Calculated properties

r2SCAN on a learned potential's geometries gives an additional Cl atom in a-Ti37Al27C36 (averaged over cells) (remark: a learned potential made the glass; too high, as those sites weren't relaxed in DFT) a median of E_site − E_min over the other sites of 2.49 eV.